With SG4, we obtain for the (101) surface of PdTl2 (space group I4/mcm) (4.4 Å film) (remark: doubtful: it includes the strain energy of another functional's geometry) a surface energy of 0.70 J/m².
With r2SCAN meta-GGA, we obtain for V5Cu (space group Cmmm) a volume of 13.0 Å³ per atom.
Calculations on Pb4SnSSe4(110) (space group I4/m, No. 87) (13.5 Å film) with DFT-LDA yield an electron affinity of 3.95 eV.
Calculations on Na4UO5(001) (space group I4/m, No. 87) (6.9 Å film) with PBEsol+U yield a theoretical band gap of 2.64 eV.
Calculations on Ag on the Mg site (AgMg) in MgCu2SiS4 (space group Pmn2_1, No. 31) (1 in 4) with HSE06 hybrid DFT (remark: doubtful: it includes the strain energy of another functional's geometry) yield a substitution energy of 3.45 eV.
Calculations on In on the Ti site (InTi) (3-fold site) in ordered TiMoS3.5Te0.5 (space group P3m1, No. 156) (1 in 8) with HSE12s yield a net spin moment of the cell of 1.875 μB and a largest spin moment on one atom of 0.398 μB.
Calculations on a 2D form of W2ReS6 (space group Cm, No. 8) (2 layers) with rev-vdW-DF2 yield a cleavage energy of 0.43 J/m².
Calculations on a 2D form of ZrReS4 (space group C2/m, No. 12) (1 layer) with r2SCAN+rVV10 yield a density of states within about 0.2 eV of the Fermi level of 0.422 states/eV per atom.
With r2SCAN meta-GGA, we obtain for a neutral Ru monovacancy (VRu) (14-fold site) in Hf4Ru5Zn (space group P4/mmm, No. 123) (40-atom cell) a mean outward shift of the defect site's first shell of neighbours of -0.002 Å and a largest shift of a host atom of 0.034 Å.
With HSE06 hybrid DFT, we obtain for the (0001) surface of TaRh3 (space group R-3m) (4.4 Å film) a theoretical band gap of 0.00 eV.
With optPBE-vdW, we obtain for Co3NiB4 (space group Cm, No. 8) a volume of 8.0 Å³ per atom.
With r2SCAN+rVV10, we obtain for a neutral Al antisite on the Fe site (AlFe) (next to 8 Fe) in D03 Fe3Al (32-atom cell) a density of states within about 0.4 eV of the Fermi level of 0.776 states/eV per atom, a spin polarisation near the Fermi level of -54.56 %, a net spin moment of the cell of 55.82 μB and a largest spin moment on one atom of 2.681 μB.